r²SCAN run on AuNb6Mo (Amm2) finished: density of states within about 0.2 eV of the Fermi energy = 0.801 states/eV per atom
PBEsol run on PdS (P63/mmc), +2% biaxial strain in the (0001) plane, other dimensions held finished: density of states within about 0.2 eV of the Fermi energy = 0.528 states/eV per atom, ΔE vs. the undeformed cell = 11.15 meV atom⁻¹, ⟨σ∥⟩ (tension positive) = 5.556 GPa
HSE06 run on Au5Ge (R32) finished: density of states within about 0.2 eV of the Fermi energy = 0.240 states/eV per atom
HSE06 run on AuNi3 (I4/mmm) (remark: doubtful: the run may have ended in a false, metastable or unconverged electronic or spin state) finished: density of states within about 0.2 eV of the Fermi energy = 0.373 states/eV per atom, spin polarization near the Fermi level = -43.65 %, maximum atom-resolved spin moment = 1.028 μB
HSE06 run on HgPt2Ca2 (Immm) finished: density of states within about 0.2 eV of the Fermi energy = 0.335 states/eV per atom, GH = 29.53 GPa, isotropic Young's modulus in the Voigt–Reuss–Hill (VRH) scheme = 78.77 GPa, ν (Hill average) = 0.334, polycrystalline longitudinal sound velocity = 3.461 km s⁻¹, polycrystalline transverse sound velocity = 1.728 km s⁻¹
r²SCAN+rVV10 run on WSbBi (C2/m) finished: density of states within about 0.2 eV of the Fermi energy = 0.435 states/eV per atom
r²SCAN run on Ti4CN3 (Cmmm), -0.8% uniaxial strain along [010] finished: density of states within about 0.2 eV of the Fermi energy = 0.360 states/eV per atom, ΔE vs. the undeformed cell = 1.124 meV atom⁻¹, σ (uniaxial, tension positive) = -4.307 GPa
HSE06+D3(BJ) run on Bi2Te3-type In2Te3 (R-3m), +2.25% uniaxial strain along [11-20] finished: density of states within about 0.2 eV of the Fermi energy = 0.173 states/eV per atom, ΔE vs. the undeformed cell = 2.864 meV atom⁻¹, σ (uniaxial, tension positive) = 1.371 GPa
r²SCAN+SOC run on Cu4Ge (P4/nbm) (remark: doubtful) finished: density of states within about 0.2 eV of the Fermi energy = 0.247 states/eV per atom
PBEsol run on PdTe5 (C2/m) (remark: doubtful: it relaxed to a cell whose proportions differ from the given one's by over 8%) finished: density of states within about 0.2 eV of the Fermi energy = 0.286 states/eV per atom
LDA run on FeMn3Y2Si4 (P-4m2) finished: density of states within about 0.2 eV of the Fermi energy = 0.531 states/eV per atom, spin polarization near the Fermi level = -14.47 %, maximum atom-resolved spin moment = 1.795 μB
r²SCAN run on Na3N (Pm-3m) finished: density of states within about 0.2 eV of the Fermi energy = 0.671 states/eV per atom, average vF = 1.233 10⁵ m/s
vdW-DF3-opt1 run on GaTlSTe (P3m1), +3% biaxial strain in the (0001) plane finished: density of states within about 0.2 eV of the Fermi energy = 0.106 states/eV per atom, ΔE vs. the undeformed cell = 8.556 meV atom⁻¹, ⟨σ∥⟩ (tension positive) = 1.654 GPa
PBEsol run on PdCoSrO6 (P312) finished: density of states within about 0.2 eV of the Fermi energy = 0.554 states/eV per atom, spin polarization near the Fermi level = -57.17 %, maximum atom-resolved spin moment = 1.173 μB
HISS run on Cu5Ni4 (I4/mmm) finished: density of states within about 0.2 eV of the Fermi energy = 0.248 states/eV per atom, spin polarization near the Fermi level = -7.85 %, maximum atom-resolved spin moment = 0.966 μB
PBEsol run on Ru2PtTiSi4 (Pm) finished: density of states within about 0.2 eV of the Fermi energy = 0.310 states/eV per atom
r²SCAN+D3(BJ) run on NbInS3 (P21/m), +0.5% biaxial strain in the (100) plane finished: density of states within about 0.2 eV of the Fermi energy = 0.201 states/eV per atom, ΔE vs. the undeformed cell = 0.308 meV atom⁻¹, ⟨σ∥⟩ (tension positive) = 0.596 GPa
PBEsol run on Y3Ge7 (Cmmm) finished: density of states within about 0.2 eV of the Fermi energy = 0.368 states/eV per atom
PBEsol run on Pd7PbAs2 (I4/mmm) (remark: doubtful) finished: density of states within about 0.2 eV of the Fermi energy = 0.443 states/eV per atom
LDA run on Ni5Sn (P-62m) finished: density of states within about 0.2 eV of the Fermi energy = 1.415 states/eV per atom, maximum atom-resolved spin moment = 0.000 μB
PBEsol run on Ga2NbV2 (P4/mbm), -2.4% uniaxial strain along [110], other dimensions held finished: density of states within about 0.2 eV of the Fermi energy = 0.489 states/eV per atom, ΔE vs. the undeformed cell = 8.472 meV atom⁻¹, σ (uniaxial, tension positive) = -8.039 GPa
r²SCAN run on Sn5PdSb4 (I4/mmm) finished: density of states within about 0.2 eV of the Fermi energy = 0.512 states/eV per atom
optPBE-vdW run on Al2Zn5Ca2 (P4/mmm), on the lattice of Ca2Ag5Al2 (remark: doubtful) finished: density of states within about 0.2 eV of the Fermi energy = 0.436 states/eV per atom
r²SCAN run on Sn2CdNa6 (C2/m) finished: density of states within about 0.2 eV of the Fermi energy = 0.077 states/eV per atom